| Crystal | Symmetry | Theory | Result |
|---|---|---|---|
| Sc4HfN5 | Immm | r2SCAN meta-GGA | real part of the relative permittivity at 633 nm 2.5; imaginary part of the dielectric function at 633 nm 0.35 |
| RbMg4Mn6O15 | Im-3m | r²SCAN+U | shortest Mn–O bond length 1.92 Å; shortest Mg–O bond length 2.09 Å; shortest Rb–O bond length 3.16 Å |
| CoNbTe2 | P21/c | r²SCAN+rVV10 | density of states at the Fermi level 0.47 per eV per atom |
| HfZr2N3 | Immm | r2SCAN meta-GGA | ΔEf -1.92 eV/atom |